| Formula | Space group | System | Functional | Result |
|---|---|---|---|---|
| S1 Se1 Sn3 Te1 | No. 156 | - | GGA-PBEsol | mass density 6.137 g/cm^3; mean nearest-neighbour distance 2.955 Å; cell length a 4.240 Å; c-axis lattice parameter 10.34 Å; avg. NN distance at the Sn site (6 neighbors) 2.996 Å |
| Mg3 O5 Sn2 | No. 139 | - | PBEsol+U | effective mass of electrons 0.27 m₀ |
| CsBa2PI2 | P-6m2 | +2.25% shear strain between [0001] and [11-20] | optB86b-vdW | effective mass of electrons 0.40 m₀ |
| C3 Ge1 Sn4 | No. 215 | - | GGA-PBE | modulus of rigidity (Hill average) 54.32 GPa; VRH-averaged elastic modulus E 135.7 GPa; stiffness matrix element C11 142.5 GPa; stiffness matrix element C12 63.72 GPa; stiffness matrix element C44 67.36 GPa; ν (Hill average) 0.249 |